We ran GGA-PBEsol on Ni2Ir3Zn3 intermetallic [P4/mmm, no. 123] and found that its enthalpy of formation is -0.17 eV/atom. We ran r²SCAN on MnCo2Sn3 intermetallic [Cmmm, no. 65] and found that its ρ_calc is 8.19 g cm⁻³, its formation energy with respect to competing phases is 83 meV/atom, its cohesive energy Ec is 3.75 eV/atom and its N(EF) is 0.32 per eV per atom. We ran r²SCAN on Fe5Co4Ge [Cmmm] and found that its maximum on-site magnetic moment is 3.04 μ_B, its Js is 2.11 T, its magnitude of the spin polarisation P at the Fermi energy is 4 % and its energy by which FM order is favored over the best competing order is 176 meV per magnetic atom. When KCoGa2 intermetallic [Cmme, no. 67] is calculated with r²SCAN, the shear modulus μ is 10 GPa and the elastic modulus is 26 GPa. We ran r²SCAN on TaNi4IrAuTe2 [C2/m] and found that its enthalpy of formation is -0.24 eV/atom. We ran r²SCAN on the (151) surface of hafnium tantalum boride (HfTaB3) [Cmcm, no. 63] and found that its electron work function is 3.98 eV. We ran r²SCAN on neodymium telluride (Nd2Te3) [Pnma, no. 62] (remark: 4f moments left out) and found that its magnetic moment is 0.00 Bohr magnetons per atom. We ran HSE on Ba5Nb3O13 [P63/m] and found that its computed band-gap energy is 3.49 eV. We ran r²SCAN on hafnium zirconium nitride (Hf5ZrN5) [C2/m, no. 12] and found that its ρ_calc is 12.53 g cm⁻³, its formation energy with respect to competing phases is 49 meV/atom, its cohesive energy Ec is 7.33 eV/atom and its N(EF) is 0.30 per eV per atom. When an O interstitial (O(i)) in niobium nickel germanide (Nb5NiGe3) [P6_3/mcm, no. 193] is calculated with r²SCAN, the single-atom oxygen binding energy in the host is 2.11 eV, the relaxation volume of one O interstitial is 8.5 Å^3 and the O-induced change in net cell magnetic moment (one atom added) is -1.7 μ_B. When the (001) surface of lithium cadmium indium sulfide (LiCd2InS4) [P2/m, no. 10] (atoms: as cut) is calculated with r²SCAN+rVV10, the ionization energy (IE) calculated with a semilocal XC functional is 6.45 eV and the electron affinity (semilocal DFT) is 4.66 eV. We ran r²SCAN on Lu15TaW7TcO48 [P1] and found that its atomic volume is 11.9 Å³ per atom.